Simulation summary

With RPBE//r²SCAN+rVV10, we obtain for the reaction O-H* + GaCl3 → O-GaCl2* + HCl (first ligand exchange) on (101) face of α-cristobalite (SiO2) bearing 4.9 single silanols (≡Si–OH) per square nanometre (1.63 nm² cell) (remark: not checked against measurements) a reactant adsorption energy (negative if bound) of -0.44 eV, a net energy change from isolated reactants to isolated products of 0.20 eV, an energy of the adsorbed products relative to the separated reactants, prior to desorption of 0.20 eV and a desorption energy of the gas-phase product of 0.00 eV.
Calculations on the etch step (*N)Si(OH)3 + H2O(g) → *NH + Si(OH)4(g) (H2O breaking the last Si-N back bond; once the site has reacted with 2 H2O) on β-Si3N4(0001) with 6.0 OH and 6.0 NH per nm² (1.50 nm² cell) with HSE06-D3(BJ)//r²SCAN+rVV10 with a CCSD(T) cluster correction (remark: not checked against measurements; the reference surface relaxed to a lower form; the surface is metastable, as it has a lower form) yield a reactant adsorption energy (negative if bound) of -0.59 eV, a net energy change from isolated reactants to isolated products of 0.01 eV, a ΔE (separated reactants → adsorbed products) of -1.10 eV and a desorption energy of the gas-phase product of 1.11 eV.